When Hg2Zn4SSe5 (Cm) is calculated with r2SCAN meta-GGA, the conduction-band effective mass is 0.08 m₀.
When cinnabar (HgS) is calculated with HSE06+D3, the conduction-band effective mass is 0.54 m₀. Experimentally, HgS (zinc blende, F-43m) has an electron mass of 0.05 m_e.
When monoclinic Mg3WN4 (magnesium tungsten nitride) (#12) (+1% biaxial strain in the (001) plane) is calculated with mTASK, the conduction-band effective mass is 1.35 m₀.
When YInHf2O7 (Imma) is calculated with HSE06 hybrid DFT, the conduction-band effective mass is 0.34 m₀.